amorphous In-Ga oxide (In:Ga = 1:2), In atom (with a share of the trapped electrons; neighbours O at 2.10, 2.38 and 2.54 Å; nearest metal Ga at 3.04 Å; 2.52 Å from the defect) at an O vacancy holding one H (charge -1; as H on metal; the missing O was bonded to 1 In and 3 Ga; nearest metals Ga at 1.7 Å, Ga at 1.9 Å, Ga at 2.2 Å, In at 2.5 Å and Ga at 3.4 Å) by HSE06 ΔSCF on r2SCAN geometries (remark: not checked against measurements; a learned potential made the glass; it may ionize in a larger cell; metals trap two of the electrons, and in HSE06 such forms are almost never as stable as charge +1; without the cell's charged background, about 0.2 eV higher per unit of positive charge) => In 3d core-level shift (CLS) from the mean In binding energy in the pristine film -1.21 eV
2H-WS2 (space group P63/mmc) with V replacing 3.12% of the W atoms (5.7×10²⁰ cm⁻³), bulk layered crystal, ordered array of neutral dopants, lattice fixed at undoped r2SCAN+rVV10, site symmetry -6m2 by r2SCAN+rVV10 (remark: not checked against measurements) => average first-shell distance around vanadium 2.358 Å, distance of V from the ideal lattice position 0.00 Å, average nearest-neighbor distance of the replaced atom in the undoped crystal 2.409 Å
α-cristobalite SiO2(101) with a single-silanol density of 4.9 nm⁻², band of the Hf-O stretch of OH bonded to Hf (the 3rd highest in wavenumber of 3 such; one mode per cell) at the reacting site after the step O-Hf(C5H5)(OH)2* + H2O → O-Hf(OH)3* + CpH (earlier: HfCp(NMe2)3 binds at O-H and loses NMe2 as HNMe2, then H2O replaces the grafted group's NMe2 with OH, releasing HNMe2 (twice)), 1.6 nm² per periodic cell by DFT-PBEsol (remark: not checked against measurements; the product may have lower forms; less sure, as it couples to atoms that were held; rough, from few k-points) => IR band intensity per simulation cell (sum over both field directions parallel to the surface) 120 km/mol
hydroxylated α-Al2O3(0001) with a bridging OH density of 15.3 nm⁻², band of the rock of CH2 bonded to C and Zn (one mode per cell) at the reacting site after the step O-SiMe3* + ZnEt2 → O-ZnEt* + SiMe3Et (earlier: SiMe3(NMe2) binds at O-H and loses NMe2 as HNMe2), 1.4 nm² per periodic cell by r2SCAN+rVV10 (remark: such values missed their lab check in r2SCAN+rVV10; the product may have lower forms) => harmonic normal-mode frequency 630 cm^-1
Al3YN4 (Cm, monoclinic), Rh(Y) defect, ordered alloy by r2SCAN with HSE06 band edges (remark: less sure for a partly filled d or f shell; a charge may not be stable; the host's gap may be too narrow) => charge-state transition level (-1/-2) referenced to the VBM 3.46 eV, charge-state transition level (-1/-2) under the CBM 0.25 eV
fluorinated rutile SnO2(110), with 9.3 F per nm², reaction Sn(N2H4)* + N2H4(g) → Sn(N2H4)2* at a top Sn atom (originally bonded to 5 O and 1 F), 1.29 nm² cell by r2SCAN+rVV10 (remark: not checked against measurements; a state may be metastable; sensitive to the slab's thickness) => ΔE_uptake of the ligand 0.18 eV
Ru(PF2)(PF3)2(ads) → Ru(PF3)2(ads) + PF2(ads) on Ru(0001) by harmonic transition-state theory on RPBE//rev-vdW-DF2 (remark: a ligand is bound by another atom than usual) => log₁₀(k_−1/s⁻¹), reverse step, per site with θ = 1 for each reacting adsorbate, T = 300 °C 9.0
monoclinic ZrO2 (P21/c), Se on O's site, charge -1, spin 1/2, on the O site with 3 Zr at a mean 2.09 Å, about C1 symmetry, nucleus: Se with 4 Zr at 2.48 to 2.96 Å and 3 O at 2.68 to 2.79 Å, part of the defect, 2.49 Å from the atom with the most spin by DFT-HSE06 => Voronoi spin population of the atom 0.010 electrons, s-orbital spin population in the atom's PAW sphere -0.001 electrons, PAW-sphere p spin population of the atom -0.006 electrons, d contribution to the site's PAW-sphere spin magnetisation 0.004 electrons
H/Ge(100)-(2×1) (1 ML, one H per dimer atom), C atom (in C2H5Zn; bonded to 2 H, C and Zn) of the adsorbed product of the step Ge-H* + ZnEt2 → Ge-ZnEt* + C2H6, adsorbate coverage of 0.78 per nm² by r2SCAN+rVV10 (remark: the product may have lower forms) => r(C-H) 1.09 Å, bond length d(C-C) 1.53 Å, r(C-Zn) 1.94 Å, vertical distance above the highest heavy atom of the adsorbate-free surface 3.6 Å
4H-SiC, P(Si)-Cl(C) pair, 4H polytype, charge -1, spin 1/2, on the hexagonal site of C and the quasi-cubic site of Si, about C1 symmetry, nucleus: C with 4 Si at 1.84 to 1.89 Å, 1.84 Å from the atom with the most spin by DFT-HSE06 (remark: rough, as it's sensitive to the k-mesh) => A_iso(¹³C) 22.1 MHz, dipolar ¹³C hyperfine coupling constant T (A∥ = a_iso + 2T) 2.82 MHz
a-In-Al-Zn-O (In:Al:Zn = 3:1:2) containing an H_i defect, N = 154 atoms, sample 6 by DD-PBE0 + transition-state theory with r2SCAN prefactors (remark: a learned potential made the glass; the activation energy is too high, to judge by measurements on In-Ga-Zn oxides) => log10 of the defect diffusion coefficient in cm²/s for charge state +1 at 100 °C -15.4, log10 of the defect diffusion coefficient in cm²/s for charge state +1 at 200 °C -12.5, log10 of the defect diffusion coefficient in cm²/s for charge state +1 at 300 °C -10.7, log10 of the defect diffusion coefficient in cm²/s for charge state +1 at 400 °C -9.4
β-PbF2(111), ligand transfer F* + Si(CH3)4 → CH3* + SiF(CH3)3, which hands CH3 to a top Pb atom (originally bonded to 7 F), 1.35 nm² cell by RPBE//r2SCAN+rVV10 (remark: r2SCAN+rVV10 missed its lab check on barriers; a lower path may exist; a surface atom is also pulled from its site) => E_a from the adsorbed state 2.12 eV, TS energy relative to separated reactants 2.60 eV, effective barrier including desorption, defined as the largest rise from any state to a later state 2.60 eV